First-principles data

Task: estimate the r2SCAN result for Sc$_{6}$RhCu$_{2}$ in Immm.
Answer: spectral width of the hyperbolic regime 0.00 eV and average interband contribution to Im(ε) in the 800–2500 nm range 37

Q: What does r²SCAN+rVV10 give for RbSbP$_{2}$S$_{6}$ in P2$_{1}$?
A: The main component V$_{zz}$ of the EFG tensor at Rb is -1.58 ×10²¹ V/m², the Rb quadrupolar asymmetry parameter η$_{Q}$ is 0.66, the Rb NQCC (absolute value) is 5.10 MHz, the maximum rubidium nuclear quadrupole resonance (NQR) frequency is 2.73 MHz, the main component V$_{zz}$ of the EFG tensor at Sb is -14.6 ×10²¹ V/m² and the Sb quadrupolar asymmetry parameter η$_{Q}$ is 0.16.